Computed values

* gas-phase conversion of Zn(C2H5)(NH2) to Zn(NH2)2 via protonolysis by NH3 with release of C2H6: ωB97X-D3(BJ) first reactant's reacting Zn–C bond length 1.94 Å, MBO of the reacting Zn–C bond in reactant 1 1.01, first reactant's Hirshfeld charge on zinc 0.50 e, length of the reacting H–N bond in the second reactant 1.01 Å, H-N Mayer BO (reacting bond, reactant 2) 1.00